First-principles data

* ZnGeAsP (I2_12_12_1, no. 24): r2SCAN+rVV10 bulk modulus B_0 80 GPa
* FeSb3O7 (C2221): time-dependent r2SCAN main EELS peak energy (TDDFT) 22.5 eV
* β-Zr2N2S, start: r²SCAN: G₀W₀@r2SCAN minimum direct G0W0 band gap (r2SCAN starting point) 2.59 eV, G₀W₀/r²SCAN gap difference E_g(direct) − E_g(fundamental) 1.09 eV
* BaCuCl3 (P2_1/c, no. 14), temperature: 900, bands: hse06, doping: 19: Boltzmann transport at a constant relaxation time (r2SCAN's bands fitted to HSE06's, with spin-orbit coupling) Seebeck coefficient at 900 K and an electron concentration of 10¹⁹ cm⁻³ in the constant relaxation time approximation -394 uV/K, m*_cond (10¹⁹ electrons/cm³, 900 K) 1.28 mₑ, Fermi surface complexity factor at an electron concentration of 10¹⁹ cm⁻³ and 900 K 0.4, n-type PF_max (900 K, τ = 10 fs) 8.4 μW/(cm K²), maximum n-type power factor along the best axis at 900 K (τ = 10 fs) 10.1 μW/(cm K²), thermoelectric power factor (PF) anisotropy ratio, best/worst axis, with electron doping optimized for the best axis (T = 900 K) 1.9
* TmLu2Fe9 (R-3m, no. 166): r²SCAN shear elastic modulus 59 GPa, modulus of elasticity 152 GPa
* RbCO (I4/mmm, no. 139): r²SCAN ρ 3.36 g/cm3, ΔE vs. competing phases 353 meV atom⁻¹
* Sr4PdCu3 (Pmm2, no. 25): r²SCAN net magnetic moment μ 0.00 μ_B/atom
* Ta4Nb4Ru (R3, no. 146), (01-12) surface: r2SCAN+rVV10 surface energy σ 3.07 J/m^2
* Mg4AgZn (I422, no. 97), (312) surface: r²SCAN surface energy σ 0.88 J/m^2
* Gd5Ru2O12 (C2/m, no. 12): r²SCAN ρ 7.59 g/cm3, ΔE vs. competing phases -27 meV atom⁻¹, energy of cohesion 6.44 eV atom⁻¹
* LiMo2O4 (Imma): r2SCAN+U with the gap of HSE06, with independent particles extinction coefficient k of the film at 365 nm 0.17, thin-film refractive index (n) at λ = 365 nm 2.34
* Na2CuFeO4 (P2/m, no. 10): r2SCAN+U ρ 4.61 g/cm3, ΔE vs. competing phases 30 meV atom⁻¹
* Zn2BeO3 (Cmc21), temperature: 600, bands: hse06, carriers: electrons, doping: 19: AMSET without the carriers' screening of phonons (r2SCAN's bands fitted to HSE06's, with spin-orbit coupling) AMSET thermopower at n = 10¹⁹ cm⁻³ and T = 600 K -221 uV/K, peak n-type thermoelectric power factor S²σ at 600 K from AMSET 2.2 μW/(cm K²), n-type PF_max at 600 K (AMSET, best axis) 2.2 μW/(cm K²), n-type power factor anisotropy at 600 K (AMSET, best-axis peak over worst-axis value at the same doping) 1.1, ZT at optimal n-type doping (T = 600 K, assumed κ_L) 0.11
* YVO2(SeO3)2 (P2_1/c, no. 14): strained cells' stresses (r2SCAN) input longitudinal modulus for the AMSET calculation 58 GPa
* NiVTe2 (P-3m1): r²SCAN shear elastic modulus 31 GPa, modulus of elasticity 80 GPa
* ZrGe4O10 (P-1, no. 2), (100) surface: r²SCAN surface energy σ 1.17 J/m^2
* GaPSe2S2 (P222): HSE06 calculated electronic band gap 2.57 eV
* YTa3N6 (P2_1/m, no. 11): r²SCAN net magnetic moment μ 0.00 μ_B/atom
* Hf2Ni (I4/mcm, no. 140): r²SCAN ρ 13.04 g/cm3, ΔE vs. competing phases 13 meV atom⁻¹, energy of cohesion 6.16 eV atom⁻¹, total density of states (TDOS) at E_F 0.65 per eV per atom
* Nb3Pd (Pm-3n), (211) surface: r²SCAN surface energy σ 2.39 J/m^2
* BaZr4(AsO4)6 (R-3, no. 148): r²SCAN average volume per atom 16.3 Å3/atom
* SrBiO3 (R3, no. 146), temperature: 900, doping: 19: scattering in proportion to the density of states in r2SCAN with spin-orbit coupling Seebeck coefficient α at 900 K for 10¹⁹ cm⁻³ electron doping with relaxation time τ ∝ 1/DOS -569 uV/K, p-type Seebeck coefficient S (10¹⁹ cm⁻³, 900 K, DOS-proportional scattering) 758 uV/K
* GaSiTe (R-3m, no. 166): r2SCAN+D4 average volume per atom 26.7 Å3/atom
* Fe4Co8Ga3Ge (Pm-3m, no. 221): r²SCAN shear elastic modulus 107 GPa, modulus of elasticity 274 GPa